First-principles data

F in place of one Ru atom 3.0 Å below the Ru(10-10) surface; BEEF-vdW on rescaled rev-vdW-DF2 geometries (remark: the same calculation in rev-vdW-DF2 missed its lab check on pure metals); ΔE for host + HF(g) → host with F replacing one Ru + ½ H2(g) + Ru(s) 4.33 eV; energy change on moving the impurity to this site from an equivalent site 4.6 Å below the surface 0.01 eV
the gas-phase reaction InBr3(PH3) → InBr3 + PH3; a collision-limit estimate on r2SCAN-D4//PBE0-D3(BJ) (remark: not checked against measurements); log10 of an upper bound on the high-pressure rate constant in s⁻¹ at 200 °C 10.0; log10 of an upper bound on the high-pressure rate constant in s⁻¹ at 300 °C 11.3; log10 of an upper bound on the high-pressure rate constant in s⁻¹ at 400 °C 12.1
CH2N* → HCN* + H* on the Si-terminated C54-TiSi2(111) surface; harmonic transition-state theory on RPBE//rev-vdW-DF2; log10 of the forward rate coefficient in s⁻¹ at 200 °C 6.3; log10 of the forward rate coefficient in s⁻¹ at 300 °C 7.5; log10 of the forward rate coefficient in s⁻¹ at 400 °C 8.3; log₁₀(k_−1/s⁻¹), reverse step, per site with θ = 1 for each reacting adsorbate, T = 300 °C 9.4
diamond cubic silicon in Fd-3m, ruthenium interstitial defect, charge +1, spin 1/2, about D2d symmetry, nucleus: Si with 4 Si at 2.35 to 2.37 Å, 4.51 Å from the atom with the most spin, mean of 8 alike; DD-PBE0 on HSE06 geometries; N↑ − N↓ in the atom's Voronoi cell 0.003 electrons